Computed values

Within HSE12s, triclinic Ni2Zr6Si5Ge (P1) (dopant pair: middle) (remark: doubtful: it includes the strain energy of another functional's geometry) is found to have an interaction energy of the pair (negative for attraction) of 0.084 eV. Ca9Ag18Cd2Ga16 (Cm) (middle pair) was studied in r²SCAN (remark: doubtful), where its interaction energy of the pair (negative for attraction) equals 0.030 eV. Within GGA-PBEsol, rhombohedral Sn2Pb6Se2AsTe5 (R3m) (dopant pair: middle) (remark: doubtful: the cell, or its vacuum, may be too small for this result) is found to have an interaction energy of the pair (negative for attraction) of 0.208 eV. cubic Al8Co7Ti (Fd-3m) (well-separated dopants) was studied in EAM (force field), where its interaction energy of the pair (negative for attraction) equals 0.100 eV. Within r2SCAN+D3(BJ), monoclinic In3Si3PTe8 (C2/m) (well-separated dopants) is found to have an interaction energy of the pair (negative for attraction) of -0.110 eV. Within r2SCAN+rVV10, Ge3Bi10Se2Te21 (P3) (close pair) (remark: doubtful: the cell, or its vacuum, may be too small for this result) is found to have an interaction energy of the pair (negative for attraction) of -0.418 eV. Within EAM (force field), Fe5CoNi2 (P2/m) (far pair) is found to have an interaction energy of the pair (negative for attraction) of -0.007 eV. monoclinic ordered In3Se3.5S0.5 (C2/m) (two dopants in close proximity) was studied in PET-OMAD-S (machine-learned potential) (remark: doubtful: it includes the strain energy of another functional's geometry), where its interaction energy of the pair (negative for attraction) equals -0.004 eV. triclinic Zr3PTe14 (P1) (two dopants in close proximity) was studied in r2SCAN+D3(BJ) (remark: doubtful: the cells may differ in a second way, such as a distortion that only some of them made, so their differences needn't come from the stated change), where its interaction energy of the pair (negative for attraction) equals -0.367 eV. triclinic Ni3Co3La3As5P (P1) (dopant pair: middle) was studied in LDA (remark: doubtful: it includes the strain energy of another functional's geometry), where its interaction energy of the pair (negative for attraction) equals 0.179 eV. Ta4ScV7 (P2/m) (far pair) was studied in SCAN+rVV10 (remark: doubtful: it includes the strain energy of another functional's geometry), where its interaction energy of the pair (negative for attraction) equals -0.066 eV. Within GGA-PBEsol, Zr2Rh25 (Immm) (close pair) (remark: doubtful) is found to have an interaction energy of the pair (negative for attraction) of 0.370 eV. Within LDA, monoclinic In8P2SnAs5 (P2) (well-separated dopants) (remark: doubtful: it includes the strain energy of another functional's geometry) is found to have an interaction energy of the pair (negative for attraction) of 0.100 eV. triclinic Pd9Te16N2 (P1) (dopant pair: middle) was studied in N12 (remark: doubtful: it includes the strain energy of another functional's geometry), where its interaction energy of the pair (negative for attraction) equals -0.593 eV. Within HSE12s, tetragonal Rh11MoTi4 (P4/mmm) (dopant pair: middle) (remark: doubtful: it includes the strain energy of another functional's geometry) is found to have an interaction energy of the pair (negative for attraction) of 0.115 eV. Within HSE, trigonal Pd7SnTe8 (P3m1) (two dopants in close proximity) (remark: doubtful: it includes the strain energy of another functional's geometry) is found to have an interaction energy of the pair (negative for attraction) of -0.197 eV. orthorhombic Au11CuSi2 (Immm) (dopant pair: middle) was studied in HSE (remark: doubtful: it includes the strain energy of another functional's geometry), where its interaction energy of the pair (negative for attraction) equals -0.040 eV. triclinic Mg7NaC12 (P1) (dopant pair: middle) was studied in GGA-PBEsol, where its interaction energy of the pair (negative for attraction) equals 0.013 eV. Within PET-OMat-S (machine-learned potential), triclinic Sn2Al19Pt28La7 (P1) (well-separated dopants) is found to have an interaction energy of the pair (negative for attraction) of -1.162 eV. Within PET-OMAD-S (machine-learned potential), triclinic Re2Ta9Si16 (P1) (well-separated dopants) is found to have an interaction energy of the pair (negative for attraction) of -0.119 eV. Within r²SCAN, monoclinic WSi7GeC7 (Cm) (two dopants in close proximity) (remark: doubtful: the cells may differ in a second way, such as a distortion that only some of them made, so their differences needn't come from the stated change) is found to have an interaction energy of the pair (negative for attraction) of -1.288 eV. triclinic Ti3Ba3PO8 (P1) (well-separated dopants) was studied in HSE (remark: doubtful: it includes the strain energy of another functional's geometry), where its interaction energy of the pair (negative for attraction) equals -2.514 eV. Within r²SCAN, Ga8RhSe7 (Pm) (middle pair) (remark: doubtful: it includes the strain energy of another functional's geometry) is found to have an interaction energy of the pair (negative for attraction) of -0.403 eV. Within r²SCAN, Mg25Sn2Te27 (Cm) (close pair) is found to have an interaction energy of the pair (negative for attraction) of -0.038 eV. triclinic H4Mn2P2SO9 (P1) (dopant pair: middle) was studied in r²SCAN (remark: not the ground state; doubtful: it includes the strain energy of another functional's geometry), where its interaction energy of the pair (negative for attraction) equals 0.202 eV. Ti2Cu2Al11Ga (C2/m) (middle pair) was studied in HSE (remark: doubtful: it includes the strain energy of another functional's geometry), where its interaction energy of the pair (negative for attraction) equals 0.064 eV. Cd2Al7GeAs8S2 (R3m) (middle pair) was studied in r2SCAN+D3(BJ) (remark: doubtful: a label or description may not fit the structure that was computed), where its interaction energy of the pair (negative for attraction) equals 0.021 eV. Within r2SCAN+SOC, Hf8Zr2C7N (P1) (close pair) (remark: doubtful: it includes the strain energy of another functional's geometry) is found to have an interaction energy of the pair (negative for attraction) of 0.053 eV. triclinic Zn6Hg2Se5STe2 (P1) (well-separated dopants) was studied in MACE-MPA-0+D3(BJ) (machine-learned potential), where its interaction energy of the pair (negative for attraction) equals -0.107 eV. In15Ga9Te12As2Se10 (Cm) (far pair) was studied in r2SCAN+D3(BJ) (remark: doubtful: the reference from which the result counts may be unsound), where its interaction energy of the pair (negative for attraction) equals -0.144 eV. Within optB88-vdW, triclinic Ir4Mo11La (P1) (dopant pair: middle) (remark: doubtful: it includes the strain energy of another functional's geometry) is found to have an interaction energy of the pair (negative for attraction) of -1.419 eV. Within r2SCAN+SOC, triclinic CdZn11S2Se10 (P1) (two dopants in close proximity) (remark: doubtful: it includes the strain energy of another functional's geometry) is found to have an interaction energy of the pair (negative for attraction) of -0.042 eV.